First-principles data

rhombohedral GaZn₃B₆PO₁₂ in R3m, No. 160, mobile electrons by HSE06 with spin–orbit coupling => maximum PF/τ at 600 K with a Seebeck coefficient of at least 100 μV/K in magnitude 8.3 ×10¹⁰ W/(m K² s)
pyrite-type MgSe₂, mobile electrons by HSE06 with spin–orbit coupling => maximum PF/τ at 300 K 27 ×10¹⁰ W/(m K² s), maximum PF/τ at 600 K 58 ×10¹⁰ W/(m K² s), maximum PF/τ at 900 K 73 ×10¹⁰ W/(m K² s)
orthorhombic Na₂TeO₄ in Pbcn, No. 60, mobile electrons by r2SCAN with spin–orbit coupling => maximum PF/τ at 300 K 3.1 ×10¹⁰ W/(m K² s), maximum PF/τ at 600 K 8.6 ×10¹⁰ W/(m K² s), maximum PF/τ at 900 K 14 ×10¹⁰ W/(m K² s)
monoclinic Sc₂O₃, holes in the valence band by HSE06 with spin–orbit coupling => maximum PF/τ at 300 K 9.4 ×10¹⁰ W/(m K² s), maximum PF/τ at 600 K 25 ×10¹⁰ W/(m K² s), maximum PF/τ at 900 K 37 ×10¹⁰ W/(m K² s)
B3 MgTe, holes in the valence band by r2SCAN with spin–orbit coupling => maximum PF/τ at 300 K 8.5 ×10¹⁰ W/(m K² s), maximum PF/τ at 600 K 26 ×10¹⁰ W/(m K² s), maximum PF/τ at 900 K 50 ×10¹⁰ W/(m K² s)
rhombohedral BaCa₆O₁₇P₄ in R3̄m, No. 166, holes in the valence band by HSE06 with spin–orbit coupling (remark: The holes are so heavy that they may hop rather than move in bands, which the calculation assumes) => maximum PF/τ at 300 K 8.1 ×10¹⁰ W/(m K² s), maximum PF/τ at 600 K 7.2 ×10¹⁰ W/(m K² s), maximum PF/τ at 900 K 5.8 ×10¹⁰ W/(m K² s)
monoclinic strontium tantalum fluoride SrTaF₇ in P2₁/m, No. 11, mobile electrons by r2SCAN with spin–orbit coupling (remark: The electrons are so heavy that they may hop rather than move in bands, which the calculation assumes) => maximum PF/τ at 300 K 3.8 ×10¹⁰ W/(m K² s), maximum PF/τ at 600 K 2.8 ×10¹⁰ W/(m K² s), maximum PF/τ at 900 K 2.1 ×10¹⁰ W/(m K² s)
monoclinic scandium sulfide Sc₂S₃ in C2/c, No. 15, mobile electrons by r2SCAN with spin–orbit coupling => maximum PF/τ at 300 K 14 ×10¹⁰ W/(m K² s), maximum PF/τ at 600 K 33 ×10¹⁰ W/(m K² s), maximum PF/τ at 900 K 52 ×10¹⁰ W/(m K² s)
orthorhombic PtP₂O₆ in Pmna, No. 53, mobile electrons by r2SCAN with spin–orbit coupling => maximum PF/τ at 300 K 10 ×10¹⁰ W/(m K² s), maximum PF/τ at 600 K 14 ×10¹⁰ W/(m K² s), maximum PF/τ at 900 K 13 ×10¹⁰ W/(m K² s)
monoclinic barium bismuth sulfide Ba₂Bi₂S₅ in C2/m, No. 12, mobile electrons by r2SCAN with spin–orbit coupling (remark: The undoped crystal's own electrons and holes change the coefficient by 10 μV/K or more up to 10¹⁸ per cm³ at 900 K, and the second set's often at heavier doping and lower temperature too. Those values hang on the gap, and on giving electrons and holes the same relaxation time. r2SCAN usually makes a gap too narrow. HSE06 gives these bands a gap of 1.28 eV) => maximum PF/τ at 300 K 14 ×10¹⁰ W/(m K² s), maximum PF/τ at 600 K 28 ×10¹⁰ W/(m K² s), maximum PF/τ at 900 K 38 ×10¹⁰ W/(m K² s)
triclinic GaInZnTeSe₃ in P1, No. 1, holes in the valence band by r2SCAN with spin–orbit coupling => maximum PF/τ at 300 K 7.9 ×10¹⁰ W/(m K² s), maximum PF/τ at 600 K 23 ×10¹⁰ W/(m K² s), maximum PF/τ at 900 K 37 ×10¹⁰ W/(m K² s)
CuAl2AsSe2 in I-4m2, electrons by r2SCAN with spin–orbit coupling => maximum PF/τ at 300 K 4.0 ×10¹⁰ W/(m K² s), maximum PF/τ at 600 K 15 ×10¹⁰ W/(m K² s), maximum PF/τ at 900 K 37 ×10¹⁰ W/(m K² s)
hexagonal BaAlBO₃F₂ in P6̄2c, No. 190, mobile electrons by r2SCAN with spin–orbit coupling => maximum PF/τ at 300 K 2.8 ×10¹⁰ W/(m K² s), maximum PF/τ at 600 K 7.6 ×10¹⁰ W/(m K² s), maximum PF/τ at 900 K 15 ×10¹⁰ W/(m K² s)
orthorhombic In₂BaSe₂S₂ in Cccm, No. 66, holes in the valence band by r2SCAN with spin–orbit coupling => maximum PF/τ at 300 K with a Seebeck coefficient of at least 100 μV/K in magnitude 5.6 ×10¹⁰ W/(m K² s)
scheelite-type ZnCaF₄, holes in the valence band by r2SCAN with spin–orbit coupling (remark: The holes are so heavy that they may hop rather than move in bands, which the calculation assumes) => maximum PF/τ at 300 K 15 ×10¹⁰ W/(m K² s), maximum PF/τ at 600 K 13 ×10¹⁰ W/(m K² s), maximum PF/τ at 900 K 11 ×10¹⁰ W/(m K² s)
rhombohedral strontium silver fluoride SrAg₆F₈ in R3̄, No. 148, mobile electrons by HSE06 with spin–orbit coupling => maximum PF/τ at 300 K 3.3 ×10¹⁰ W/(m K² s), maximum PF/τ at 600 K 9.0 ×10¹⁰ W/(m K² s), maximum PF/τ at 900 K 16 ×10¹⁰ W/(m K² s)